Simulation summary

We ran r2SCAN+SOC on Hg3Se2Te (space group P3m1, #156) and found that its atomic volume is 31.2 Å^3/atom.

We ran r²SCAN on BaSe2S (space group P-421m) (-1% uniaxial strain along [100]) and found that its lowest zone-centre optic mode frequency (negative when imaginary) is 63.63 1/cm.

We ran GGA-PBEsol on GaInSc4N2 (space group P-6m2, #187) and found that its electron-phonon resistivity at 300 K is 33.7 μΩ cm.

When Zn4SeTe3 (space group R3m) is calculated with PET-OMat-S (machine-learned potential), the modulus of rigidity (Hill average) is 21.25 GPa, the polycrystalline Young's modulus (Hill) is 54.99 GPa, the second-order elastic constant C11 is 78.18 GPa, the second-order elastic constant C12 is 31.06 GPa, the second-order elastic constant C13 is 23.71 GPa and the second-order elastic constant C33 is 87.14 GPa.